a free-standing (100) film of 6 cation layers cut from polar orthorhombic (Pca21) HfO2, polar axis c, 1×2 cell, bare, doped with 1 Si for Hf per 51 Å² cell, dopants in the second cation layer
functional: r2SCAN on r2SCAN+rVV10 geometries
remark: the same calculation in r2SCAN+rVV10 missed its lab check; the doped film is only metastable; includes the doped film's leaving its phase with the dopants in the middle
segregation energy from the film's middle (negative if favorable): -0.056 eV per Si

unsupported 6-cation-layer (100) slab cleaved from ferroelectric o-ZrO2 (Pca21), polar axis c, 1×2 cell, bare, doped with 1 Si for Zr per 51 Å² cell, dopants in the second cation layer
functional: r2SCAN on r2SCAN+rVV10 geometries
remark: the same calculation in r2SCAN+rVV10 missed its lab check; includes the doped film's leaving its phase; includes the doped film's leaving its phase with the dopants in the middle
segregation energy from the film's middle (negative if favorable): 0.011 eV per Si